Calculated properties

With LAK ΔSCF on r2SCAN geometries, we obtain for InGaZnO$_4$ (amorphous, quench rate = 3 K/ps) (pristine, quenched model 2) (remark: such values missed their lab check; a learned potential made the glass) a change in the mean binding-energy difference O 1s less In 3d (relative to crystalline In2O3) of 0.20 eV, a change in the mean binding-energy difference O 1s less Ga 2p (relative to crystalline β-Ga2O3) of -0.27 eV and a change in the mean binding-energy difference O 1s less Zn 2p (relative to crystalline ZnO) of -0.38 eV.